crystal & space group & case & functional & result \\
\hline
BaLaZn2 & P4/mmm & - & r2SCAN & Ba 5p orbital occupancy per atom 6.0; occupied Ba 5p band center relative to the Fermi level -14.18 eV; La 5d orbital occupancy per atom 2.9; occupied La 5d band center relative to the Fermi level -1.54 eV; La 4f orbital occupancy per atom 0.2; occupied La 4f band center relative to the Fermi level -0.84 eV \\
cubic MoO3 & - & - & r2SCAN & me* (DOS) 1.9 m0; NC (300 K) 6.8e+19 cm⁻³; E_CB2 − E_CB1 0.00 eV; effective mass of a hole (m*h) 1.9 m0; density of states effective mass of holes 10 m0; NV (300 K) 8.3e+20 cm⁻³ \\
SrAlSb2 & C2/c & - & r2SCAN+rVV10 & me* (DOS) 1.2 m0; NC (300 K) 3.2e+19 cm⁻³; E_CB2 − E_CB1 0.40 eV; effective mass of a hole (m*h) 0.61 m0; density of states effective mass of holes 2.3 m0; NV (300 K) 8.6e+19 cm⁻³ \\
AgMn2SnSe4 & I-42m & - & r2SCAN+rVV10 & magnetic moment 1.13 μB/atom \\
AgHgRhF6 & P-31c & - & r2SCAN & Bader volume averaged over Ag sites 20.1 Å³; Bader volume averaged over Hg sites 19.8 Å³; Bader volume averaged over Rh sites 12.1 Å³; Bader volume averaged over F sites 13.4 Å³ \\
Hf2Co6B & Fm-3m & - & r2SCAN & μ0M 0.32 T; spin polarization P at the Fermi energy -88 % \\
Zr6Co2Au & Immm & - & r2SCAN & shortest Co–Co bond length 2.52 Å; Zr–Co nearest-neighbor distance 2.55 Å; Zr–Au nearest-neighbor distance 2.85 Å \\
Ba2MgRh4Sn3 & P-4m2 & 119Sn Mössbauer parameters & r2SCAN & ⟨δ⟩ relative to CaSnO3 or SnO2 1.79 mm/s \\